{"formula": "O vacancy with added 2 F near the interface of SiO2 on Si(001) (model 2)", "case": "depth in a-SiO2 = 0.2 Å, relative to interface 1", "xc": "r²SCAN", "remark": "one site in one model; shallow levels aren't counted", "stable charge across the gap of Si [e]": 0.00}
{"formula": "bare Ru(0001) slab", "case": "reaction Ru(tmm)(CO)3 → C7H5O3Ru* + H* (by C-H scission; Ru(tmm)(CO)3 = tricarbonyl(trimethylenemethane)ruthenium) at a full inhibitor layer of 3-hexyne (bound by hexyne → C6H9* + ½ H2; 3.2 per nm²), less one molecule per cell,, supercell area of 1.57 nm²", "xc": "optB88-vdW//r²SCAN+rVV10", "remark": "not checked against measurements", "transition-state energy (relative to the separated reactants) [eV]": 0.87, "activation barrier (from the adsorbed state) [eV]": 1.48, "shift of the transition-state energy by the inhibitor (inhibited less uninhibited surface, each at its best site) [eV]": 3.60, "reaction energy (from the separated reactants to the adsorbed products) [eV]": 0.34}
{"formula": "hydroxylated monoclinic ZrO2(-111), with 4.5 bridging OH per nm²", "case": "reaction O-H* + O-Zr(C5H5)(NMe2)2* → (O)2Zr(C5H5)(NMe2)* + HNMe2 (later ligand exchange; following O-H* + ZrCp(NMe2)3 → O-Zr(C5H5)(NMe2)2* + HNMe2; the grafted Zr is bonded to two O of the surface), 1.33 nm² cell", "xc": "r²SCAN+rVV10", "Bader charge of the reacting O atom at the transition state [e]": -1.31, "Bader charge of the reacting H atom at the transition state [e]": 0.56, "Bader charge of the reacting N atom at the transition state [e]": -1.21}
{"formula": "H-covered Ge(110)", "case": "reaction Si2H6(g) + H* → SiH3* + SiH4(g) (exchange with a surface group; the molecule's Si atom gives one of its own H atoms to the leaving group, and takes the surface's) at a surface Ge atom, 1.36 nm² cell", "xc": "ωB97M-V//r²SCAN+rVV10", "remark": "not checked against measurements", "adsorption energy before reaction (negative if bound) [eV]": -0.30, "reaction energy (from the separated reactants to the separated products) [eV]": -0.42, "reaction energy (from the separated reactants to the adsorbed products, before desorption) [eV]": -0.61, "desorption energy of the gaseous product [eV]": 0.20}
{"formula": "CF3C(O)CCOH adsorbed on Ir(211)", "xc": "detailed balance with unit sticking on optB88-vdW//rev-vdW-DF2", "remark": "the same calculation in rev-vdW-DF2 missed its lab check on binding energies", "log10 of the desorption rate constant in s⁻¹ (200 °C)": -24.3, "log10 of the desorption rate constant in s⁻¹ (300 °C)": -16.6, "log10 of the desorption rate constant in s⁻¹ (400 °C)": -11.2}
{"formula": "zinc-blende GaAs", "sg": "F-43m", "case": "Te on As's site", "xc": "r²SCAN with HSE06 band edges", "remark": "this method missed its lab check", "highest stable charge [e]": 1, "lowest stable charge [e]": 0.00}
{"formula": "β-Si3N4(0001) surface with 6.0 NH2 and 6.0 NH groups per nm²", "case": "etch step (*N)SiF3 + H2O(g) + H2O(g) → *NH + H2O(g) + SiF3(OH)(g) (H2O breaking the last Si-N back bond, with a second H2O as the proton's relay; once the site has reacted with 2 HF; the site also has a dative bond), cell area 1.50 nm²", "xc": "rev-vdW-DF2//r²SCAN+rVV10", "remark": "r2SCAN+rVV10 missed its lab check on barriers; a higher saddle may lie on the way; other bonds change too; the by-product is still bonded; the reference surface relaxed to a lower form", "reverse barrier (from the adsorbed products) [eV]": 1.40, "overall barrier (largest rise from any state to a later one, desorption included) [eV]": 1.23}
{"formula": "amorphous mixed oxide of indium, gallium and zinc in the atomic proportions 5:1:6", "case": "O atom (bonded to 2 In and 1 Zn; 1.93 Å from the defect) at interstitial H (charge -1; as a hydroxyl; nearest metals In at 2.6 Å, In at 2.7 Å, In at 2.7 Å, Zn at 2.8 Å and Ga at 2.9 Å)", "xc": "LAK on r²SCAN geometries", "remark": "such values missed their lab check; a learned potential made the glass; metals trap two of the electrons, and in HSE06 such forms are almost never as stable as charge +1; includes a lasting rearrangement of the glass", "quadrupole coupling C_Q of ¹⁷O [MHz]": 3.48}